First-principles data

crystal	symmetry	method	calculated widest DOS gap near the Fermi level E<sub>F</sub> [eV]	calculated E<sub>gap</sub> (HOMO-LUMO) [eV]
H<sub>4</sub>SnN<sub>2</sub>F<sub>2</sub>	C2/m, no. 12	HSE06@PBE	4.397	4.397